Computed values

We ran r2SCAN with HSE06 band edges on a La substitutional on Sr in tetragonal Au2SrO4 (No. 88) (in equilibrium with the phases into which the crystal would decompose) (remark: further charges may be stable) and found that its E_form at the VBM (q = +1) is -1.35 eV. When an O substitutional on P in cubic AlIn3P4 (No. 215) (in the growth that favours it most) is calculated with r2SCAN with HSE06 band edges, the E_form at the VBM (q = +1) is 2.02 eV, the E_form at the VBM (q = -1) is 4.51 eV and the E_form at the VBM (q = -2) is 7.00 eV.